Calculated properties

tetragonal Ag2ZnO4 (space group I41/a), hole-type charge carriers; HSE06 + SOC; Seebeck coefficient at 600 K and a carrier concentration of 1e+18 cm⁻³ 791 uV/K; Seebeck coefficient at 600 K and a carrier concentration of 1e+19 cm⁻³ 592 uV/K; Seebeck coefficient at 600 K and a carrier concentration of 1e+20 cm⁻³ 394 uV/K; Seebeck coefficient at 600 K and a carrier concentration of 1e+21 cm⁻³ 195 uV/K